DFT results

Ga2O3 (gallium oxide) (Ia-3, no. 206) was studied in r²SCAN, where its E_f equals -2.05 eV per atom. In the lab, Ga2O3 (C2/m) shows a formation enthalpy of -1083.3 kJ/mol (298 K).
Within rev-vdW-DF2, YGeSi (Cmcm, no. 63) is found to have an E_f of -0.63 eV per atom.
Ag2GaAlTe4 (I-42m) was studied in r²SCAN, where its density ρ equals 5.56 g cm⁻³, its energy relative to competing phases equals 32 meV/atom and its E_coh equals 3.01 eV per atom.
Within r2SCAN+U, the (331) surface of Tl2Ni2O7 (Fd-3m) (no spin) (remark: may be polar) is found to have a surface formation energy of 1.29 J/m².
ordered Al2Ge0.5Si0.5As2 (R3m, no. 160) (temperature: 300) was studied in r²SCAN, where its r2SCAN BTE lattice thermal conductivity along c at 300 K equals 70.77 W m-1 K-1.
Within r2SCAN+rVV10, BaSnGePN5 (P212121, no. 19) is found to have a cell volume per atom of 14.4 Å3/atom.
a (3 1 1)-oriented Li2Pd2H3 surface (Cmmm, no. 65) was studied in r²SCAN, where its work function φ equals 4.05 eV.
Within r2SCAN+rVV10, CsAlTe2 (I-42d, no. 122) is found to have an E_f of -0.95 eV per atom.
NaF (sodium fluoride) (P63/mmc, no. 194) was studied in r2SCANh, where its theoretical energy gap equals 8.27 eV. As measured, NaF (Fm-3m) has a band gap of 11.0 eV.
Ba6NiIn2 (P21/c, no. 14) was studied in r²SCAN, where its bulk elastic modulus equals 13 GPa.
a (0001)-oriented Sc2SiBSe surface (P-6m2, no. 187) was studied in r²SCAN, where its surface formation energy equals 1.21 J/m².
ScHf3N4 (Pm-3m, no. 221) was studied in r2SCAN, from the Fermi surface, where its mean plasma energy ħω_p equals 8.01 eV.